Relaxed structures from a DFT study of the reaction B-O-H* + SiCl4 → B-O-SiCl3* + HCl (next cycle's ligand exchange; following O-H* + BCl3 → O-BCl2* + HCl and then O-BCl2* + H2O → O-BCl(OH)* + HCl and then O-BCl(OH)* + H2O → O-B(OH)2* + HCl; the grafted B is bonded to one O of the surface) on α-cristobalite SiO2(101) with 4.9 single silanols per nm²

They can include metastable forms, forms that only their symmetry keeps from distorting, and reference structures, such as a clean host or a free molecule. Many lattices were held, and may come from another functional. Learned potentials proposed many of the starting structures, and made any amorphous part.

A slab (1 B, 4 Cl, 17 H, 66 O and 33 Si atoms), relaxed in r2SCAN+rVV10 with the first 40 atoms held:
121
Lattice="12.8567 0 0 -2.0524 12.6918 0 0 0 27.5" pbc="T T F"
H 7.08 2.814 6
H 3.353 5.987 6
H -0.375 9.16 6
H 8.755 12.333 6
H 1.73 0.184 6.474
H 10.859 3.357 6.474
H 7.132 6.53 6.474
H 3.405 9.703 6.474
O 5.86 1.102 7.332
O 2.133 4.275 7.332
O 11.262 7.448 7.332
O 7.535 10.621 7.332
Si 6.589 2.542 7.355
Si 2.862 5.715 7.355
Si -0.866 8.888 7.355
Si 8.264 12.061 7.355
Si 2.254 0.294 7.843
O 9.266 0.518 7.774
Si 11.383 3.467 7.843
O 5.539 3.691 7.774
Si 7.656 6.64 7.843
O 1.812 6.864 7.774
Si 3.929 9.813 7.843
O 10.942 10.037 7.774
O 0 2.816 7.898
O 9.129 5.989 7.898
O 5.402 9.162 7.898
O 1.675 12.335 7.898
Si 5.232 0.017 8.345
O 2.383 1.84 8.29
Si 1.505 3.19 8.345
O 11.512 5.013 8.29
Si 10.634 6.363 8.345
O 7.785 8.186 8.29
Si 6.907 9.536 8.345
O 4.058 11.358 8.29
O 7.806 2.577 8.414
O 4.078 5.75 8.414
O 0.351 8.923 8.414
O 9.48 12.096 8.414
Si 9.111 1.723 8.846
Si 10.773 11.237 8.849
O 10.41 2.681 8.864
Si 5.378 4.892 8.856
O 6.68 5.849 8.866
Si 1.648 8.066 8.85
O 2.955 9.017 8.871
O -0.771 12.183 8.87
O 1.544 3.831 9.821
O 10.688 7.016 9.817
O 6.911 10.157 9.838
O 5.262 0.606 9.856
O 8.956 1.146 10.342
O 10.502 10.66 10.332
O 5.192 4.312 10.353
O 1.414 7.508 10.35
O 0.184 2.063 11.209
O 9.224 5.315 11.166
Si 10.015 6.725 11.246
Si 4.636 0.321 11.317
Si 0.91 3.511 11.265
O 5.506 8.487 11.3
Si 6.295 9.906 11.308
O 1.807 11.582 11.263
O -0.158 4.669 11.627
O 8.989 7.912 11.603
O 3.602 1.504 11.692
O 5.299 11.113 11.698
Si 11.046 10.797 11.847
Si 9.463 1.377 11.863
Si 5.689 4.491 11.887
Si 1.918 7.624 11.879
O -0.341 10.127 11.914
O 3.402 7.024 12.029
O 10.926 0.744 12.114
O 7.177 3.901 12.095
O 9.592 2.944 12.233
Si 8.719 4.296 12.327
O 5.777 6.054 12.293
Si 1.155 10.54 12.313
O -1.639 12.342 12.283
Si 12.485 1.061 12.366
O 2.082 3.55 12.373
O 11.172 6.698 12.378
Si 4.925 7.422 12.378
O 2.019 9.171 12.38
O 7.48 9.904 12.406
O 5.772 0.3 12.471
O 8.389 0.648 12.806
Si 3.384 2.68 12.793
O 4.676 3.654 12.828
Si -0.385 5.812 12.75
O 0.902 6.795 12.825
Si 8.776 9.014 12.773
O 10.059 10.001 12.847
Si 5.135 12.267 12.835
O -0.128 1.77 13.815
O 8.934 5.02 13.777
O 1.163 11.24 13.778
O 4.958 8.078 13.87
H 0.783 1.738 14.15
H 9.832 4.961 14.138
O 2.993 2.073 14.241
O -0.737 5.118 14.18
H 8.673 7.333 14.243
H 5.824 8.274 14.25
O 8.464 8.275 14.183
H -0.387 4.231 14.335
O 5.153 11.701 14.34
H 2.862 9.514 14.6
H 4.504 11.042 14.633
H 3.497 1.353 14.66
B 2.055 11.321 14.797
Cl 2.883 5.556 15.093
O 2.924 10.314 15.14
Cl 6.154 5.086 15.533
O 2.096 12.496 15.497
H 2.78 12.514 16.174
Si 4.357 5.252 16.44
Cl 3.974 3.551 17.472
Cl 4.409 6.822 17.714

A slab (1 B, 4 Cl, 17 H, 66 O and 33 Si atoms), relaxed in r2SCAN+rVV10 with the first 40 atoms held:
121
Lattice="12.8567 0 0 -2.0524 12.6918 0 0 0 27.5" pbc="T T F"
H 7.08 2.814 6
H 3.353 5.987 6
H -0.375 9.16 6
H 8.755 12.333 6
H 1.73 0.184 6.474
H 10.859 3.357 6.474
H 7.132 6.53 6.474
H 3.405 9.703 6.474
O 5.86 1.102 7.332
O 2.133 4.275 7.332
O 11.262 7.448 7.332
O 7.535 10.621 7.332
Si 6.589 2.542 7.355
Si 2.862 5.715 7.355
Si -0.866 8.888 7.355
Si 8.264 12.061 7.355
Si 2.254 0.294 7.843
O 9.266 0.518 7.774
Si 11.383 3.467 7.843
O 5.539 3.691 7.774
Si 7.656 6.64 7.843
O 1.812 6.864 7.774
Si 3.929 9.813 7.843
O 10.942 10.037 7.774
O 0 2.816 7.898
O 9.129 5.989 7.898
O 5.402 9.162 7.898
O 1.675 12.335 7.898
Si 5.232 0.017 8.345
O 2.383 1.84 8.29
Si 1.505 3.19 8.345
O 11.512 5.013 8.29
Si 10.634 6.363 8.345
O 7.785 8.186 8.29
Si 6.907 9.536 8.345
O 4.058 11.358 8.29
O 7.806 2.577 8.414
O 4.078 5.75 8.414
O 0.351 8.923 8.414
O 9.48 12.096 8.414
Si 10.777 11.24 8.846
Si 9.108 1.719 8.854
O 10.409 2.676 8.865
Si 5.377 4.891 8.855
O 6.68 5.846 8.867
Si 1.648 8.066 8.851
O 2.954 9.018 8.87
O -0.77 12.188 8.868
O 5.253 0.637 9.84
O 1.545 3.844 9.814
O 10.649 7.001 9.828
O 6.948 10.159 9.833
O 5.175 4.307 10.348
O 10.554 10.662 10.335
O 8.937 1.137 10.351
O 1.416 7.513 10.353
O 0.147 2.108 11.195
O 5.541 8.458 11.242
Si 4.637 0.359 11.302
Si 0.893 3.545 11.253
O 9.247 5.305 11.255
Si 10.015 6.732 11.286
Si 6.318 9.88 11.29
O 1.841 11.602 11.26
O -0.158 4.715 11.609
O 5.291 11.077 11.641
O 3.591 1.522 11.694
O 8.993 7.924 11.661
Si 11.082 10.847 11.849
Si 9.446 1.332 11.88
Si 5.683 4.48 11.878
Si 1.939 7.619 11.879
O 3.422 7.005 12
O -0.302 10.184 11.987
O 10.926 0.724 12.101
O 7.162 3.866 12.064
O 9.549 2.892 12.275
O 5.786 6.037 12.293
Si 4.951 7.418 12.335
Si 1.221 10.553 12.313
O -1.601 12.4 12.253
O 5.805 0.362 12.42
Si 12.475 1.091 12.35
O 2.065 3.573 12.362
Si 8.694 4.261 12.373
O 11.203 6.743 12.383
O 2.05 9.17 12.372
O 7.475 9.895 12.418
O 8.412 0.526 12.828
Si 3.363 2.706 12.788
O 4.661 3.67 12.836
Si -0.371 5.838 12.759
O 0.929 6.806 12.84
Si 8.814 9.063 12.808
O 10.069 10.084 12.836
Si 5.093 12.217 12.776
O -0.154 1.797 13.802
O 8.815 4.93 13.848
O 5.125 8.173 13.76
O 1.328 11.256 13.783
H 0.756 1.779 14.14
O 2.949 2.102 14.232
H 9.705 5.029 14.211
O -0.723 5.125 14.175
O 4.795 11.537 14.224
H -0.415 4.22 14.307
O 8.713 8.431 14.289
H 8.18 7.637 14.403
H 4.626 7.837 14.522
H 5.349 10.791 14.484
H 3.492 1.43 14.677
B 1.994 11.432 14.922
H 2.26 9.409 15.015
O 2.144 12.623 15.5
O 2.438 10.205 15.574
Cl 2.85 7.602 15.875
H 2.65 12.58 16.339
Cl 5.306 9.193 16.907
Si 3.282 9.5 17.039
Cl 3.489 11.483 17.859
Cl 2.182 8.814 18.614

A slab (1 B, 4 Cl, 17 H, 66 O and 33 Si atoms), relaxed in r2SCAN+rVV10 with the first 40 atoms held:
121
Lattice="12.8567 0 0 -2.0524 12.6918 0 0 0 27.5" pbc="T T F"
H 7.08 2.814 6
H 3.353 5.987 6
H -0.375 9.16 6
H 8.755 12.333 6
H 1.73 0.184 6.474
H 10.859 3.357 6.474
H 7.132 6.53 6.474
H 3.405 9.703 6.474
O 5.86 1.102 7.332
O 2.133 4.275 7.332
O 11.262 7.448 7.332
O 7.535 10.621 7.332
Si 6.589 2.542 7.355
Si 2.862 5.715 7.355
Si -0.866 8.888 7.355
Si 8.264 12.061 7.355
Si 2.254 0.294 7.843
O 9.266 0.518 7.774
Si 11.383 3.467 7.843
O 5.539 3.691 7.774
Si 7.656 6.64 7.843
O 1.812 6.864 7.774
Si 3.929 9.813 7.843
O 10.942 10.037 7.774
O 0 2.816 7.898
O 9.129 5.989 7.898
O 5.402 9.162 7.898
O 1.675 12.335 7.898
Si 5.232 0.017 8.345
O 2.383 1.84 8.29
Si 1.505 3.19 8.345
O 11.512 5.013 8.29
Si 10.634 6.363 8.345
O 7.785 8.186 8.29
Si 6.907 9.536 8.345
O 4.058 11.358 8.29
O 7.806 2.577 8.414
O 4.078 5.75 8.414
O 0.351 8.923 8.414
O 9.48 12.096 8.414
Si 10.778 11.24 8.846
Si 9.109 1.719 8.853
O 10.409 2.677 8.866
Si 5.377 4.891 8.854
O 6.68 5.846 8.867
Si 1.647 8.065 8.85
O 2.953 9.018 8.87
O -0.77 12.189 8.868
O 5.249 0.635 9.841
O 1.544 3.848 9.813
O 10.65 7.003 9.826
O 6.945 10.161 9.833
O 5.175 4.303 10.346
O 1.415 7.506 10.35
O 10.562 10.662 10.336
O 8.94 1.136 10.35
O 0.154 2.112 11.198
O 5.532 8.464 11.239
Si 4.636 0.367 11.306
Si 0.895 3.552 11.253
O 9.244 5.313 11.254
Si 10.014 6.738 11.285
Si 6.313 9.884 11.291
O 1.836 11.612 11.282
O -0.16 4.718 11.61
O 5.289 11.085 11.645
O 3.591 1.533 11.693
O 8.993 7.931 11.658
Si 9.452 1.336 11.876
Si 5.686 4.481 11.875
Si 1.941 7.616 11.874
Si 11.086 10.849 11.852
O 3.421 6.997 11.997
O -0.3 10.185 12.004
O 10.932 0.73 12.1
O 7.163 3.865 12.061
O 9.554 2.898 12.267
O 5.792 6.041 12.281
Si 4.949 7.417 12.33
Si 1.225 10.548 12.326
O -1.596 12.403 12.253
O 5.808 0.377 12.418
Si 12.481 1.095 12.352
O 2.068 3.587 12.361
Si 8.695 4.264 12.369
O 11.202 6.749 12.382
O 2.058 9.168 12.357
O 7.469 9.896 12.419
O 8.421 0.531 12.827
Si 3.363 2.717 12.788
O 4.663 3.678 12.838
Si -0.373 5.844 12.758
O 0.929 6.809 12.84
Si 8.812 9.068 12.806
O 10.065 10.091 12.836
Si 5.095 12.231 12.775
O -0.148 1.798 13.805
O 8.816 4.928 13.846
O 5.126 8.166 13.755
O 1.339 11.223 13.809
H 0.765 1.788 14.136
O 2.944 2.111 14.229
H 9.707 5.037 14.204
O -0.727 5.135 14.176
O 4.788 11.568 14.229
H -0.413 4.232 14.312
O 8.714 8.433 14.287
H 8.158 7.657 14.404
H 4.636 7.833 14.523
H 5.381 10.872 14.538
H 3.484 1.435 14.672
B 2.014 11.44 14.936
H 2.292 9.422 15.092
O 2.143 12.646 15.489
O 2.483 10.238 15.618
Cl 2.945 7.651 15.975
H 2.673 12.634 16.314
Cl 5.436 9.299 16.82
Si 3.418 9.592 17.053
Cl 3.648 11.603 17.794
Cl 2.426 8.943 18.713

A slab (1 B, 4 Cl, 17 H, 66 O and 33 Si atoms), relaxed in r2SCAN+rVV10 with the first 40 atoms held:
121
Lattice="12.8567 0 0 -2.0524 12.6918 0 0 0 27.5" pbc="T T F"
H 7.08 2.814 6
H 3.353 5.987 6
H -0.375 9.16 6
H 8.755 12.333 6
H 1.73 0.184 6.474
H 10.859 3.357 6.474
H 7.132 6.53 6.474
H 3.405 9.703 6.474
O 5.86 1.102 7.332
O 2.133 4.275 7.332
O 11.262 7.448 7.332
O 7.535 10.621 7.332
Si 6.589 2.542 7.355
Si 2.862 5.715 7.355
Si -0.866 8.888 7.355
Si 8.264 12.061 7.355
Si 2.254 0.294 7.843
O 9.266 0.518 7.774
Si 11.383 3.467 7.843
O 5.539 3.691 7.774
Si 7.656 6.64 7.843
O 1.812 6.864 7.774
Si 3.929 9.813 7.843
O 10.942 10.037 7.774
O 0 2.816 7.898
O 9.129 5.989 7.898
O 5.402 9.162 7.898
O 1.675 12.335 7.898
Si 5.232 0.017 8.345
O 2.383 1.84 8.29
Si 1.505 3.19 8.345
O 11.512 5.013 8.29
Si 10.634 6.363 8.345
O 7.785 8.186 8.29
Si 6.907 9.536 8.345
O 4.058 11.358 8.29
O 7.806 2.577 8.414
O 4.078 5.75 8.414
O 0.351 8.923 8.414
O 9.48 12.096 8.414
Si 1.644 8.065 8.845
Si 10.779 11.24 8.85
Si 9.108 1.719 8.856
O 10.409 2.677 8.865
Si 5.376 4.892 8.856
O 6.681 5.846 8.867
O 2.954 9.013 8.871
O -0.771 12.191 8.867
O 5.25 0.637 9.839
O 1.555 3.848 9.811
O 10.658 7.002 9.827
O 6.953 10.159 9.833
O 1.384 7.486 10.335
O 10.572 10.668 10.344
O 8.942 1.146 10.358
O 5.171 4.326 10.356
O 0.16 2.113 11.194
Si 0.908 3.548 11.249
Si 4.642 0.369 11.31
O 9.27 5.314 11.271
Si 10.035 6.741 11.289
O 5.547 8.467 11.254
Si 6.328 9.888 11.292
O 1.842 11.618 11.287
O -0.15 4.72 11.596
O 5.3 11.083 11.641
O 3.602 1.543 11.69
O 9.016 7.932 11.665
Si 1.949 7.632 11.836
Si 9.447 1.34 11.888
Si 5.679 4.495 11.887
O 3.423 6.993 11.935
Si -1.753 10.855 11.861
O -0.286 10.196 12.015
O 10.932 0.745 12.108
O 7.163 3.888 12.057
O 9.545 2.902 12.29
O 5.783 6.051 12.32
Si 4.934 7.424 12.326
O 2.068 9.173 12.303
O -1.597 12.412 12.263
O 5.828 0.39 12.41
Si 12.483 1.104 12.354
O 2.074 3.595 12.362
Si 8.694 4.272 12.378
O 11.236 6.756 12.38
O 7.485 9.894 12.418
Si 1.243 10.559 12.353
Si -0.349 5.837 12.746
O 8.419 0.532 12.837
Si 3.367 2.716 12.794
O 4.665 3.681 12.847
O 0.974 6.795 12.846
Si 8.829 9.072 12.81
O 10.077 10.096 12.843
Si 5.098 12.222 12.779
O -0.14 1.826 13.799
O 5.024 8.191 13.759
O 1.365 11.232 13.815
O 8.799 4.946 13.854
H 0.774 1.809 14.13
O 2.94 2.103 14.227
H 9.683 5.035 14.232
O -0.647 5.132 14.178
O 4.825 11.522 14.221
H -0.405 4.201 14.271
O 8.722 8.423 14.285
H 5.134 10.612 14.319
H 2.061 6.321 14.378
H 8.214 7.611 14.375
H 4.575 7.759 14.499
H 3.454 1.385 14.647
B 2.01 11.398 14.986
Cl 2.941 6.092 15.304
O 2.112 12.678 15.46
O 2.443 10.306 15.707
H 4.637 0.062 16.298
Cl 4.921 9.119 16.87
Si 3.089 9.935 17.128
Cl 1.891 8.643 18.099
Cl 3.313 11.617 18.268

A slab (1 B, 4 Cl, 17 H, 66 O and 33 Si atoms), relaxed in r2SCAN+rVV10 with the first 40 atoms held:
121
Lattice="12.8567 0 0 -2.0524 12.6918 0 0 0 27.5" pbc="T T F"
H 7.08 2.814 6
H 3.353 5.987 6
H -0.375 9.16 6
H 8.755 12.333 6
H 1.73 0.184 6.474
H 10.859 3.357 6.474
H 7.132 6.53 6.474
H 3.405 9.703 6.474
O 5.86 1.102 7.332
O 2.133 4.275 7.332
O 11.262 7.448 7.332
O 7.535 10.621 7.332
Si 6.589 2.542 7.355
Si 2.862 5.715 7.355
Si -0.866 8.888 7.355
Si 8.264 12.061 7.355
Si 2.254 0.294 7.843
O 9.266 0.518 7.774
Si 11.383 3.467 7.843
O 5.539 3.691 7.774
Si 7.656 6.64 7.843
O 1.812 6.864 7.774
Si 3.929 9.813 7.843
O 10.942 10.037 7.774
O 0 2.816 7.898
O 9.129 5.989 7.898
O 5.402 9.162 7.898
O 1.675 12.335 7.898
Si 5.232 0.017 8.345
O 2.383 1.84 8.29
Si 1.505 3.19 8.345
O 11.512 5.013 8.29
Si 10.634 6.363 8.345
O 7.785 8.186 8.29
Si 6.907 9.536 8.345
O 4.058 11.358 8.29
O 7.806 2.577 8.414
O 4.078 5.75 8.414
O 0.351 8.923 8.414
O 9.48 12.096 8.414
Si 9.112 1.723 8.846
Si 10.773 11.237 8.849
O 10.41 2.681 8.863
Si 5.378 4.892 8.855
O 6.68 5.848 8.865
Si 1.647 8.066 8.851
O 2.955 9.017 8.87
O -0.771 12.183 8.869
O 1.547 3.831 9.821
O 10.687 7.013 9.818
O 6.92 10.157 9.836
O 5.261 0.603 9.858
O 8.956 1.151 10.343
O 10.501 10.66 10.332
O 5.183 4.314 10.351
O 1.416 7.507 10.352
O 0.19 2.067 11.211
O 9.229 5.311 11.174
Si 4.637 0.321 11.322
Si 0.915 3.515 11.267
Si 10.018 6.723 11.251
O 5.499 8.484 11.28
Si 6.294 9.898 11.299
O 1.793 11.59 11.269
O -0.152 4.674 11.626
O 8.991 7.909 11.607
O 3.619 1.516 11.702
O 5.295 11.105 11.68
Si 11.04 10.8 11.849
Si 9.463 1.376 11.864
Si 5.685 4.499 11.881
Si 1.914 7.626 11.884
O -0.348 10.126 11.921
O 3.398 7.022 12.037
O 10.928 0.749 12.109
O 7.171 3.9 12.077
O 9.583 2.941 12.25
Si 8.71 4.293 12.329
O 5.783 6.062 12.284
Si 1.147 10.544 12.318
O -1.639 12.345 12.281
Si 12.486 1.065 12.366
O 2.086 3.555 12.377
O 11.175 6.7 12.38
Si 4.923 7.425 12.367
O 2.015 9.175 12.379
O 7.468 9.891 12.407
O 5.776 0.285 12.474
O 8.393 0.632 12.798
Si 3.39 2.692 12.802
O 4.672 3.681 12.837
Si -0.383 5.812 12.756
O 0.901 6.799 12.834
Si 8.772 9.012 12.776
O 10.047 10.009 12.847
Si 5.141 12.25 12.824
O -0.132 1.773 13.815
O 8.899 5.02 13.781
O 1.156 11.241 13.785
O 4.956 8.085 13.856
H 0.777 1.742 14.154
H 9.782 4.946 14.172
O -0.743 5.11 14.18
H 8.659 7.333 14.249
H 5.819 8.309 14.227
O 8.465 8.277 14.19
O 3.004 2.087 14.251
H -0.408 4.216 14.325
O 5.175 11.676 14.326
H 2.862 9.527 14.587
H 4.52 11.024 14.624
H 3.513 1.36 14.656
B 2.078 11.342 14.776
O 2.944 10.331 15.116
Cl 6.95 2.321 15.237
O 2.153 12.533 15.445
Cl 5.91 5.44 15.663
H 2.877 12.578 16.079
Si 6.842 3.872 16.527
Cl 8.705 4.408 17.109
Cl 5.791 3.29 18.158

A slab (1 B, 4 Cl, 17 H, 66 O and 33 Si atoms), relaxed in r2SCAN+rVV10 with the first 40 atoms held:
121
Lattice="12.8567 0 0 -2.0524 12.6918 0 0 0 27.5" pbc="T T F"
H 7.08 2.814 6
H 3.353 5.987 6
H -0.375 9.16 6
H 8.755 12.333 6
H 1.73 0.184 6.474
H 10.859 3.357 6.474
H 7.132 6.53 6.474
H 3.405 9.703 6.474
O 5.86 1.102 7.332
O 2.133 4.275 7.332
O 11.262 7.448 7.332
O 7.535 10.621 7.332
Si 6.589 2.542 7.355
Si 2.862 5.715 7.355
Si -0.866 8.888 7.355
Si 8.264 12.061 7.355
Si 2.254 0.294 7.843
O 9.266 0.518 7.774
Si 11.383 3.467 7.843
O 5.539 3.691 7.774
Si 7.656 6.64 7.843
O 1.812 6.864 7.774
Si 3.929 9.813 7.843
O 10.942 10.037 7.774
O 0 2.816 7.898
O 9.129 5.989 7.898
O 5.402 9.162 7.898
O 1.675 12.335 7.898
Si 5.232 0.017 8.345
O 2.383 1.84 8.29
Si 1.505 3.19 8.345
O 11.512 5.013 8.29
Si 10.634 6.363 8.345
O 7.785 8.186 8.29
Si 6.907 9.536 8.345
O 4.058 11.358 8.29
O 7.806 2.577 8.414
O 4.078 5.75 8.414
O 0.351 8.923 8.414
O 9.48 12.096 8.414
Si 5.382 4.895 8.849
Si 10.775 11.238 8.843
Si 9.107 1.719 8.854
O 10.41 2.673 8.867
O 6.682 5.852 8.863
Si 1.651 8.065 8.854
O 2.952 9.024 8.866
O -0.773 12.188 8.87
O 5.217 0.634 9.842
O 1.53 3.799 9.84
O 10.678 7.014 9.819
O 6.935 10.195 9.817
O 5.22 4.324 10.349
O 10.518 10.633 10.314
O 8.918 1.144 10.354
O 1.474 7.478 10.351
O 9.307 5.274 11.209
O 5.477 8.519 11.198
Si 4.612 0.433 11.325
O 0.143 2.132 11.332
Si 0.908 3.559 11.309
Si 10.029 6.721 11.261
Si 6.279 9.923 11.26
O 1.758 11.719 11.384
O -0.127 4.759 11.634
O 8.956 7.876 11.61
O 5.263 11.119 11.639
O 3.628 1.651 11.714
Si 11.07 10.779 11.823
Si 9.453 1.319 11.876
Si 5.742 4.561 11.866
Si 1.969 7.678 11.882
O -0.315 10.123 11.917
O 10.922 0.68 12.056
O 7.207 3.928 12.097
O 3.447 7.07 12.11
O 5.868 6.131 12.227
O -1.618 12.331 12.238
O 9.575 2.876 12.286
Si 4.987 7.478 12.347
O 2.08 9.244 12.266
O 5.827 0.463 12.397
Si 12.466 1.022 12.392
O 2.08 3.634 12.42
Si 8.759 4.266 12.363
O 11.19 6.77 12.387
O 7.447 9.909 12.379
Si 1.17 10.57 12.363
Si 8.753 9.024 12.736
O 8.42 0.536 12.847
Si 3.423 2.826 12.825
O 4.697 3.821 12.839
Si -0.351 5.904 12.759
O 0.929 6.891 12.841
O 10.046 9.991 12.794
Si 5.074 12.266 12.764
O 8.973 4.976 13.816
O 5.197 8.183 13.804
O -0.181 1.593 13.898
O 1.197 11.083 13.883
H 9.874 4.93 14.171
O -0.714 5.221 14.194
H 6.097 8.141 14.159
O 8.404 8.336 14.172
O 4.749 11.593 14.218
O 3.17 2.251 14.31
H 8.77 7.459 14.341
H 4.915 10.646 14.31
H 0.452 1.085 14.427
H -0.218 4.437 14.454
H 3.848 1.696 14.728
B 1.134 12.024 14.857
H 3.093 12.242 15.005
O -0.09 12.387 15.358
O 2.264 12.613 15.361
Cl -1.196 9.01 15.496
Cl 9.378 11.444 15.686
H 2.064 0.297 16.104
Si 10.395 10.022 16.702
Cl 9.086 8.723 17.535
Cl -1.404 10.906 18.19

A slab (1 B, 4 Cl, 17 H, 66 O and 33 Si atoms), relaxed in r2SCAN+rVV10 with the first 40 atoms held:
121
Lattice="12.8567 0 0 -2.0524 12.6918 0 0 0 27.5" pbc="T T F"
H 7.08 2.814 6
H 3.353 5.987 6
H -0.375 9.16 6
H 8.755 12.333 6
H 1.73 0.184 6.474
H 10.859 3.357 6.474
H 7.132 6.53 6.474
H 3.405 9.703 6.474
O 5.86 1.102 7.332
O 2.133 4.275 7.332
O 11.262 7.448 7.332
O 7.535 10.621 7.332
Si 6.589 2.542 7.355
Si 2.862 5.715 7.355
Si -0.866 8.888 7.355
Si 8.264 12.061 7.355
Si 2.254 0.294 7.843
O 9.266 0.518 7.774
Si 11.383 3.467 7.843
O 5.539 3.691 7.774
Si 7.656 6.64 7.843
O 1.812 6.864 7.774
Si 3.929 9.813 7.843
O 10.942 10.037 7.774
O 0 2.816 7.898
O 9.129 5.989 7.898
O 5.402 9.162 7.898
O 1.675 12.335 7.898
Si 5.232 0.017 8.345
O 2.383 1.84 8.29
Si 1.505 3.19 8.345
O 11.512 5.013 8.29
Si 10.634 6.363 8.345
O 7.785 8.186 8.29
Si 6.907 9.536 8.345
O 4.058 11.358 8.29
O 7.806 2.577 8.414
O 4.078 5.75 8.414
O 0.351 8.923 8.414
O 9.48 12.096 8.414
Si 9.112 1.723 8.846
Si 1.645 8.066 8.848
Si 10.773 11.237 8.848
O 10.41 2.681 8.862
Si 5.378 4.892 8.857
O 6.68 5.848 8.865
O 2.955 9.014 8.872
O -0.771 12.183 8.869
O 1.555 3.831 9.822
O 10.689 7.017 9.816
O 6.914 10.146 9.843
O 5.27 0.604 9.856
O 8.959 1.149 10.342
O 1.388 7.498 10.34
O 10.503 10.661 10.332
O 5.191 4.325 10.361
O 0.199 2.059 11.202
O 9.229 5.317 11.17
Si 4.651 0.311 11.319
Si 0.925 3.506 11.266
Si 10.026 6.724 11.25
O 5.52 8.475 11.316
Si 6.308 9.894 11.318
O 1.821 11.573 11.259
O -0.145 4.661 11.629
O 9.004 7.912 11.616
O 3.62 1.497 11.695
O 5.315 11.104 11.707
Si 11.058 10.799 11.843
Si 9.473 1.382 11.86
Si 5.69 4.492 11.896
Si 1.914 7.604 11.862
O -0.331 10.123 11.899
O 3.397 6.99 11.958
O 10.936 0.746 12.103
O 7.181 3.904 12.09
O 9.6 2.949 12.235
Si 8.723 4.298 12.329
O 5.773 6.05 12.333
Si 1.168 10.524 12.3
O -1.623 12.344 12.277
Si 12.495 1.06 12.359
O 2.096 3.539 12.377
O 11.189 6.694 12.375
Si 4.9 7.408 12.369
O 2.03 9.152 12.357
O 7.493 9.895 12.416
O 5.786 0.286 12.474
O 8.401 0.653 12.803
Si 3.397 2.668 12.798
O 4.683 3.652 12.842
Si -0.374 5.802 12.754
O 0.915 6.783 12.832
Si 8.796 9.016 12.785
O 10.073 10.011 12.849
Si 5.156 12.265 12.837
O -0.124 1.772 13.807
O 8.929 5.023 13.779
O 1.178 11.212 13.771
O 4.817 8.065 13.855
H 0.783 1.732 14.149
H 9.822 4.957 14.149
O 3.005 2.052 14.244
O -0.735 5.102 14.179
O 8.517 8.287 14.206
H -0.412 4.201 14.313
H 8.694 7.339 14.254
H 5.63 8.262 14.335
O 5.19 11.707 14.345
H 2.945 9.492 14.484
H 3.509 1.324 14.648
H 4.551 11.033 14.629
B 2.1 11.282 14.764
O 2.994 10.277 15.05
O 2.148 12.438 15.493
H 2.848 12.434 16.156
Cl 6.208 9.386 16.642
Cl 3.395 7.711 17.163
Si 4.688 9.053 17.934
Cl 3.734 10.803 18.326
Cl 5.439 8.341 19.669

A slab (1 B, 4 Cl, 17 H, 66 O and 33 Si atoms), relaxed in r2SCAN+rVV10 with the first 40 atoms held:
121
Lattice="12.8567 0 0 -2.0524 12.6918 0 0 0 27.5" pbc="T T F"
H 7.08 2.814 6
H 3.353 5.987 6
H -0.375 9.16 6
H 8.755 12.333 6
H 1.73 0.184 6.474
H 10.859 3.357 6.474
H 7.132 6.53 6.474
H 3.405 9.703 6.474
O 5.86 1.102 7.332
O 2.133 4.275 7.332
O 11.262 7.448 7.332
O 7.535 10.621 7.332
Si 6.589 2.542 7.355
Si 2.862 5.715 7.355
Si -0.866 8.888 7.355
Si 8.264 12.061 7.355
Si 2.254 0.294 7.843
O 9.266 0.518 7.774
Si 11.383 3.467 7.843
O 5.539 3.691 7.774
Si 7.656 6.64 7.843
O 1.812 6.864 7.774
Si 3.929 9.813 7.843
O 10.942 10.037 7.774
O 0 2.816 7.898
O 9.129 5.989 7.898
O 5.402 9.162 7.898
O 1.675 12.335 7.898
Si 5.232 0.017 8.345
O 2.383 1.84 8.29
Si 1.505 3.19 8.345
O 11.512 5.013 8.29
Si 10.634 6.363 8.345
O 7.785 8.186 8.29
Si 6.907 9.536 8.345
O 4.058 11.358 8.29
O 7.806 2.577 8.414
O 4.078 5.75 8.414
O 0.351 8.923 8.414
O 9.48 12.096 8.414
Si 9.111 1.723 8.846
Si 10.773 11.237 8.849
O 10.41 2.68 8.863
Si 5.378 4.892 8.855
O 6.68 5.848 8.866
Si 1.647 8.066 8.851
O 2.955 9.017 8.871
O -0.771 12.183 8.87
O 1.546 3.83 9.823
O 10.684 7.012 9.819
O 6.92 10.159 9.835
O 5.263 0.606 9.857
O 8.955 1.147 10.342
O 10.504 10.655 10.33
O 5.185 4.313 10.351
O 1.415 7.506 10.35
O 0.194 2.065 11.215
O 9.241 5.304 11.184
Si 4.644 0.319 11.321
Si 0.919 3.513 11.271
Si 10.024 6.719 11.255
O 5.519 8.474 11.282
Si 6.302 9.895 11.301
O 1.806 11.585 11.263
O -0.146 4.672 11.636
O 8.993 7.902 11.618
O 3.62 1.507 11.706
O 5.294 11.093 11.686
Si 11.051 10.794 11.844
Si 9.469 1.365 11.861
Si 5.692 4.492 11.88
Si 1.924 7.623 11.878
O -0.336 10.121 11.911
O 3.407 7.017 12.019
O 10.935 0.736 12.099
O 7.178 3.893 12.071
O 9.589 2.928 12.252
Si 8.717 4.282 12.333
O 5.789 6.054 12.29
Si 1.159 10.539 12.31
O -1.627 12.34 12.274
Si 12.492 1.056 12.364
O 2.093 3.551 12.377
O 11.186 6.703 12.38
Si 4.93 7.418 12.364
O 2.028 9.171 12.373
O 7.482 9.899 12.402
O 5.784 0.286 12.471
O 8.403 0.616 12.798
Si 3.396 2.685 12.804
O 4.681 3.67 12.835
Si -0.374 5.816 12.76
O 0.914 6.798 12.833
Si 8.78 9.015 12.778
O 10.062 10.003 12.845
Si 5.144 12.243 12.826
O -0.133 1.752 13.818
O 8.902 5.001 13.79
O 1.166 11.238 13.777
O 4.947 8.078 13.853
H 0.774 1.718 14.162
H 9.783 4.921 14.185
O -0.735 5.128 14.19
H 5.806 8.297 14.237
O 8.464 8.295 14.198
O 3.012 2.085 14.256
H 8.68 7.358 14.278
O 5.173 11.673 14.33
H -0.369 4.252 14.362
H 2.866 9.521 14.59
H 4.518 11.022 14.629
H 3.515 1.354 14.659
B 2.075 11.333 14.78
O 2.938 10.322 15.127
Cl 6.997 2.323 15.219
O 2.134 12.518 15.463
Cl 5.877 5.421 15.644
H 2.842 12.556 16.115
Si 6.797 3.854 16.521
Cl 8.619 4.418 17.197
Cl 5.677 3.22 18.088
